Calculated properties

1. a-InGaZnO4 model prepared by cooling at 270 K/ps, O atom (neighbours Ga at 1.83 Å (which has 4 O), Ga at 1.85 Å (4 O), Zn at 1.98 Å (5 O); 3.2 Å from the defect) at an O vacancy holding one H (charge +1; as H on metal; the missing O was bonded to 2 In and 2 Zn; nearest metals Zn at 2.0 Å, Zn at 2.0 Å, In at 2.1 Å, Zn at 3.2 Å and Ga at 3.3 Å): r2SCAN meta-GGA (remark: not checked against measurements; a learned potential made the glass; includes a lasting rearrangement of the glass; without the cell's charged background, about 0.2 eV higher per unit of positive charge; with the core hole its sign may differ) O 1s binding energy shift in the initial-state approximation, relative to the O mean in the pristine film -0.20 eV, change in the atom's initial-state O 1s binding energy on introducing the defect -0.56 eV